## SmMnSbO (space group P4/nmm, tetragonal)
DFT-r2SCAN results
shear modulus G: 37 GPa
elastic modulus (E): 95 GPa

## BaCaLaBiO₆ (space group Cmme, orthorhombic), nonmagnetic calculation
r2SCANh results
computed band gap: 3.6 eV